| formula | symmetry | case | theory | remark | result | expt. |
|---|---|---|---|---|---|---|
| hexagonal Ge2Bi2Te5 | - | neutral tellurium monovacancy (next to 3 Ge), 36-atom cell | r2SCAN+rVV10 | - | mean radial displacement of the defect's first coordination shell (positive outward) 0.122 Å; max. displacement of host atoms 0.385 Å | - |
| Ba1 La1 N1 O1 | R3m | neutral barium-on-lanthanum antisite defect, 28-atom cell | r2SCAN+D4 | - | net spin magnetisation per cell 1 Bohr magnetons; largest local spin magnetic moment μ_spin 0.172 Bohr magnetons | - |
| Ti6C3N2 | C2/m | - | DFT-HSE06 | - | N(E) within ~0.4 eV of E_F 0.274 states/eV per atom | - |
| Al1 Pd2 Sr1(010) surface | Pmmn | 13.7 Å film | vdW-DF | doubtful | N(E) within ~0.2 eV of E_F 0.376 states/eV per atom | - |
| Fe1 Pd2 Zn1(110) surface | P4/mmm | 7.8 Å film | DFT-PBEsol | - | work function 4.72 eV | - |
| Ge2 Nb2 Y1 | Fmmm | - | PBEsol+DMFT | - | largest paramagnetic-state d-shell local moment at long times 0.067 Bohr magnetons; largest equal-time local magnetic moment of any d shell 1.713 Bohr magnetons; mass enhancement m*/m 1.068 | - |
| Ga1 N6 Sc3 Y2(100) surface | C2/m | 6.9 Å film | vdW-DF-cx | - | ionization energy 2.74 eV | - |
| As1 Ca2 H1 | Cmcm | neutral hydrogen monovacancy, 32-atom cell, from the pure elements | DFT-HSE06 | doubtful: it includes the strain energy of another functional's geometry | formation enthalpy 1.29 eV | - |
| SrPt3Ga2 | P6/mmm | - | DFT-HSE06 | - | calculated band gap 0.00 eV | - |
| litharge (PbO) | - | lutetium-on-lead substitution, 1 in 16 | DFT-HSE06 | - | calculated largest E_g near the Fermi energy 1.678 eV; calculated HOMO-LUMO gap 0.160 eV; net spin magnetisation per cell 1 Bohr magnetons; largest local spin magnetic moment μ_spin 0.136 Bohr magnetons | undoped PbO (α-PbO litharge, tetragonal, P4/nmm): band gap = 1.92 eV |
| In2 Ir3 V1(101) surface | P4/mmm | 11.2 Å film | vdW-DF-cx | doubtful: it includes the strain energy of another functional's geometry | E_surf 2.35 J/m² | - |
| Bi2S2Se | Immm | (010) surface, 8.3 Å film | DFT (LDA) | - | EA 4.91 eV | - |